Compound & System & Functional & Remark & Elastic stiffness constant C$_{44}$ [GPa] & Elastic stiffness constant C$_{55}$ [GPa] & Elastic stiffness constant C$_{66}$ [GPa] \\
\hline
polar orthorhombic (Pca21) ZrO2 with In on 6.25% of the cation sites and Ta on 6.25% of the cation sites & stress-free, one quasi-random Zr28In2Ta2O64 cell, single domain, axis 1 the long one and 3 along the polarization as counted from fluorite & r²SCAN+rVV10 & not checked against measurements & 86 & 86 & 123 \\
HfO$_{2}$ (Pca2₁) doped with Ti at 6.25% of the cation sublattice & Hf$_{30}$Ti$_{2}$O$_{64}$ SQS (one configuration), (001) film, in-plane strain 0% biaxial, single domain, long axis labelled 1, polarization axis labelled 3 with its sense taken from the fluorite parent & DFT-LDA & not checked against measurements & 94 & 98 & 142 \\
Pca2_1 HfO$_{2}$:(Y,Ti) with 12.5% Y and 6.25% Ti on the cation sublattice and 3.12% charge-compensating V_O on the O sublattice & fully relaxed, one Hf$_{26}$Y$_{4}$Ti$_{2}$O$_{62}$ special quasirandom structure (SQS), single-domain, x_1 along the long axis and x_3 along P, with P referenced to fluorite & GGA-PBEsol & not checked against measurements; the polar phase is strongly distorted & 73 & 66 & 89 \\
polar o-Hf$_{0.5}$Zr$_{0.5}$O$_{2}$ with 6.25% of the cations replaced by Gd and 1.56% of the O sites left vacant as compensation & Hf$_{15}$Zr$_{15}$Gd$_{2}$O$_{63}$ SQS (one configuration), (111) film, in-plane strain -1% biaxial, single domain, long axis labelled 1, polarization axis labelled 3 with its sense taken from the fluorite parent & DFT-LDA & not checked against measurements & 86 & 88 & 124 \\
polar orthorhombic HfO$_{2}$ (No. 29) with 3.12% of the anions replaced by N and 1.56% of the O sites vacant to balance charge & at zero stress, Hf$_{32}$O$_{61}$N$_{2}$ supercell without domain walls, tensor axes: 1 long axis, 3 along P (P = 0 in fluorite) & GGA-PBEsol & not checked against measurements & 86 & 88 & 123 \\
substoichiometric polar Pca2_1 ZrO$_{2}$ with uncompensated oxygen vacancies occupying 3.12% of the O sublattice & (111) film, biaxial misfit strain +2%, Zr$_{32}$O$_{62}$ computational cell, one domain, axis 1 longest, P defined relative to fluorite and pointing along axis 3 & GGA-PBEsol & not checked against measurements & 75 & 67 & 105 \\
polar orthorhombic (Pca21) Hf0.5Zr0.5O2 with Lu on 6.25% of the cation sites and compensating vacancies on 1.56% of the O sites & (001) film at 0% biaxial strain, one quasi-random Hf15Zr15Lu2O63 cell, single domain, axis 1 the long one and 3 along the polarization as counted from fluorite & r²SCAN & not checked against measurements & 85 & 79 & 116 \\
polar orthorhombic (Pca21) HfO2 with La on 6.25% of the cation sites, Ce on 3.12% of the cation sites and compensating vacancies on 1.56% of the O sites & stress-free, one quasi-random Hf29La2CeO63 cell, single domain, axis 1 the long one and 3 along the polarization as counted from fluorite & DFT-LDA & not checked against measurements & 88 & 83 & 118 \\
Pca2_1 ZrO$_{2}$:(La,Ge) with 6.25% La and 3.12% Ge on the cation sublattice and 1.56% charge-compensating V_O on the O sublattice & fully relaxed, one Zr$_{29}$La$_{2}$GeO$_{63}$ special quasirandom structure (SQS), single-domain, x_1 along the long axis and x_3 along P, with P referenced to fluorite & r²SCAN & not checked against measurements & 60 & 54 & 83 \\
polar orthorhombic (Pca21) ZrO2 with Si on 6.25% of the cation sites & (001) film at -2% biaxial strain, one quasi-random Zr30Si2O64 cell, single domain, axis 1 the long one and 3 along the polarization as counted from fluorite & r²SCAN+rVV10 & not checked against measurements & 75 & 54 & 106 \\
polar orthorhombic (Pca21) ZrO2 with Mg on 9.38% of the cation sites and compensating vacancies on 4.69% of the O sites & stress-free, one quasi-random Zr29Mg3O61 cell, single domain, axis 1 the long one and 3 along the polarization as counted from fluorite & HSE & not checked against measurements; a more distorted form of the stress-free polar phase is lower & 64 & 62 & 79 \\
polar o-ZrO$_{2}$ with 3.12% of the cations replaced by Ba and 1.56% of the O sites left vacant as compensation & Zr$_{31}$BaO$_{63}$ SQS (one configuration), (001) film, in-plane strain -1% biaxial, single domain, long axis labelled 1, polarization axis labelled 3 with its sense taken from the fluorite parent & GGA-PBEsol & not checked against measurements & 81 & 83 & 116 \\
HfO$_{2}$ (Pca2₁) doped with C at 3.12% of the cation sublattice & fully relaxed, one Hf$_{31}$CO$_{64}$ special quasirandom structure (SQS), single-domain, x_1 along the long axis and x_3 along P, with P referenced to fluorite & r²SCAN+rVV10 & not checked against measurements & 90 & 91 & 128 \\
polar o-ZrO$_{2}$ with 6.25% of the cations replaced by Sc and 1.56% of the O sites left vacant as compensation & Zr$_{30}$Sc$_{2}$O$_{63}$ SQS (one configuration), (001) film, in-plane strain +1% biaxial, single domain, long axis labelled 1, polarization axis labelled 3 with its sense taken from the fluorite parent & GGA-PBEsol & not checked against measurements & 74 & 70 & 100 \\
polar orthorhombic (Pca21) ZrO2 with La on 3.12% of the cation sites and Cl on 1.56% of the anion sites & stress-free, one quasi-random Zr31LaO63Cl cell, single domain, axis 1 the long one and 3 along the polarization as counted from fluorite & GGA-PBEsol & not checked against measurements & 79 & 79 & 111 \\
Pca2_1 ZrO$_{2}$:(La,Y) with 6.25% La and 6.25% Y on the cation sublattice and 3.12% charge-compensating V_O on the O sublattice & fully relaxed, one Zr$_{28}$La$_{2}$Y$_{2}$O$_{62}$ special quasirandom structure (SQS), single-domain, x_1 along the long axis and x_3 along P, with P referenced to fluorite & HSE & not checked against measurements; the polar phase is strongly distorted & 60 & 53 & 74 \\